Calculated properties

AM05 run on trigonal SrPbTeO₆ (space group P312), neutral native strontium interstitial (Srᵢ), vs. pure elements, 27 atoms/cell (remark: doubtful: it includes the strain energy of another functional's geometry) finished: ΔE_f = -2.91 eV
PBEsol run on Ta3WC3 (space group R3m), neutral Ta vacancy (site 2 of 3), 28-atom cell, from the pure elements finished: ΔE_f = 4.30 eV
rSCAN run on monoclinic WSSe (space group Pm), neutral missing sulfur atom (VS) (site 1 of 4), vs. pure elements, 24 atoms/cell (remark: doubtful: it includes the strain energy of another functional's geometry) finished: ΔE_f = 3.59 eV
PBEsol run on Ni3InSn5 (space group P6/mmm), neutral Sn vacancy (next to 6 Ni), 27-atom cell, from the pure elements (remark: doubtful: it relaxed to a cell whose proportions differ from the given one's by over 8%) finished: ΔE_f = 2.35 eV
r2SCAN+SOC run on tetragonal Ga₂Al (space group P4/mmm), neutral gallium-on-aluminum antisite defect (GaAl), 54-site supercell, μ_Ga at the Ga-rich limit (remark: doubtful: it includes the strain energy of another functional's geometry) finished: ΔE_f = 0.50 eV
r2SCAN+SOC run on rhombohedral SrTa₃O₆ (space group R3m), neutral missing strontium atom (VSr), vs. pure elements, 50 atoms/cell finished: ΔE_f = -3.04 eV
HSE06 run on tetragonal Ca₈Pt₅Au (space group I-4), neutral missing platinum atom (VPt) (site 1 of 2), vs. pure elements, 28 atoms/cell (remark: doubtful: it includes the strain energy of another functional's geometry) finished: ΔE_f = 1.45 eV
r2SCAN+D3(BJ) run on orthorhombic ordered In₀.₂₅Ga₀.₇₅Se (space group Pmm2), neutral gallium-on-indium antisite defect (GaIn), vs. pure elements, 32 atoms/cell (remark: doubtful: it includes the strain energy of another functional's geometry) finished: ΔE_f = 0.01 eV
MACE-MPA-0 (machine-learned potential) run on hexagonal Ba₃CaGa₃ (space group P6₃/mmc), neutral missing calcium atom (VCa), vs. pure elements, 42 atoms/cell finished: ΔE_f = 0.31 eV
HSE06 run on LaYZnAl (space group F-43m), neutral La vacancy, 32-atom cell, from the pure elements (remark: doubtful: it includes the strain energy of another functional's geometry) finished: ΔE_f = 2.32 eV
r2SCAN run on monoclinic PbCd₅S₃Te₃ (space group Cm), neutral missing sulfur atom (VS) (site 2 of 3), vs. pure elements, 36 atoms/cell finished: ΔE_f = 3.25 eV
PBEsol run on orthorhombic ordered GaAs₀.₁₂₅Sb₀.₈₇₅ (space group Amm2), neutral arsenic-on-antimony antisite defect (AsSb) (site 1 of 4), vs. pure elements, 32 atoms/cell finished: ΔE_f = -0.21 eV
r2SCAN run on Co8NiB2Si4 (space group I-42m), neutral Ni-on-Co antisite, 30-atom cell, from the pure elements finished: ΔE_f = -0.24 eV
PET-OMat-S (machine-learned potential) run on orthorhombic Ta₉VGe₆ (space group Amm2), neutral tantalum-on-germanium antisite defect (Ta_Ge) (site 1 of 4), vs. pure elements, 32 atoms/cell finished: ΔE_f = 2.04 eV
HSE06+D3(BJ) run on orthorhombic BSF (space group Amm2), neutral lithium in an interstitial position (Liᵢ), vs. pure elements, 24 atoms/cell (remark: doubtful: it includes the strain energy of another functional's geometry) finished: ΔE_f = -0.33 eV
HSE06 run on rhombohedral LaY₂Fe₉ (space group R-3m), neutral missing yttrium atom (VY), vs. pure elements, 36 atoms/cell (remark: doubtful: it includes the strain energy of another functional's geometry) finished: ΔE_f = 1.61 eV